DFT results

Q: What does r²SCAN give for a (0001)-oriented Al₂Si₄Y₃Zn₂ surface (P6₃/mmc, No. 194)?
A: The surface formation energy is 1.0 J/m².

Q: What does MPB, on r2SCAN+rVV10 with the gap of HSE06 give for ordered In₀.₂₅Al₀.₇₅As (Pmn2₁, No. 31)?
A: The min. wavelength for anomalous dispersion (negative β_2) in a waveguide is 711 nm.

Task: estimate the r²SCAN result for In₂N (P3̄m1, No. 164).
Answer: rigidity modulus 30 GPa and Young's modulus 79 GPa

Q: What does r2SCAN+DMFT at 600 K with U = 6 eV give for NiO₂Pt (R3̄m, No. 166) (u: 6.0, double counting: following, bands: r2scan, kelvin: 600) (remark: with mostly assumed scattering)?
A: The paramagnetic-state power factor at 600 K from dynamical mean-field theory is 0.1 μW/(cm K²) and the κ_el (DMFT, PM phase, T = 600 K) is 64.4 W/m·K.

Task: estimate the HSE result for indium monosulfide (InS) (Pnnm, No. 58).
Answer: N_v*K* for holes (HSE06) 2.3, minimum effective mass of holes over all directions at the HSE06 level 0.36 m_0, HSE06 hole effective mass along the heaviest direction 1.18 m_0, min[E_VB1(k) − E_VB2(k)] for the top two valence bands near the VBM (HSE06) 0.51 eV, assured p-type complexity factor at the HSE06 level 2.3 and assured hole density-of-states effective mass (HSE06) 1.00 m_0

Q: What does r2SCAN, Reuss's bound at 300 K give for CoCuHfTi (F4̄3m, No. 216)?
A: The bulk modulus in the Reuss approximation at room temperature from the r2SCAN meta-GGA is 139.8 GPa.

Q: What does r2SCAN+rVV10 give for ordered Hg₀.₅Cd₀.₂₅Zn₀.₂₅Se (I4̄2m, No. 121)?
A: The net magnetization is 0.0 μB/atom.

Q: What does r²SCAN give for AcBaO₆ScZr (P1, No. 1)?
A: The ion-clamped dielectric constant is 4.50, the lowest optical phonon frequency ω_opt(Γ) is 80 cm⁻¹, the highest zone-centre vibrational frequency including the LO shift is 740 cm⁻¹ and the average frequency of the IR-active modes is 144 cm⁻¹.

Task: estimate the r²SCAN result for COs₇Tc₂ (P6̄m2, No. 187).
Answer: net magnetization 0.0 μB/atom

Q: What does Meep, on PBEsol with the gap of HSE06 give for GeRh₂TeZr₂ (P4̄m2, No. 115) (gap: HSE06, wavelength: 365, period: 100, width: 30, height: 150)?
A: The wire-grid extinction ratio (ER) at λ = 365 nm is 47.7 dB and the transmittance of the wire-grid polariser at a wavelength of 365 nm is 60 %.

Task: estimate the r²SCAN result for a (011̄2)-oriented Ba₃IrO₉Sc₂ surface (P3̄m1, No. 164) (remark: may be polar).
Answer: surface formation energy 1.4 J/m²

Task: estimate the r²SCAN result for a (101̄0)-oriented BeC₃MgSi₂ surface (P6₃/mmc, No. 194).
Answer: surface formation energy 2.0 J/m²

Task: estimate the r2SCAN+rVV10 result for Be2(BO3)(OH)·H2O (P1).
Answer: rigidity modulus 51 GPa and Young's modulus 126 GPa

Q: What does r2SCAN+U give for the (100) facet of barium nickel tungstate (Ba₂NiWO₆) (Fm3̄m, No. 225)?
A: The surface formation energy is 1.2 J/m².

Task: estimate the r²SCAN result for Mn3FePt6 (Cm) (remark: the magnetic order is undecided).
Answer: maximum atomic magnetic moment μ_max 4.02 μ_B, μ_0M_s 0.00 T, magnitude of the spin polarisation of the Fermi-level density of states 0.00 % and energy change from FM to the most stable non-FM ordering -100.3 meV per magnetic atom

Q: What does r²SCAN give for a (110)-oriented Mg₂Si₂Y surface (P4/mmm, No. 123)?
A: The workfunction is 3.9 eV.